Simulation summary

## GeBiSbTe₄ (Pm), atomically thin sheet, N = 2 layers
rev-vdW-DF2 results
remark: doubtful
electron work function: 5.4 eV

## damiaoite (PtIn₂), (3 1 1)-oriented surface, t_film = 5.8 Å
PBEsol results
specific surface energy: 1.2 J m-2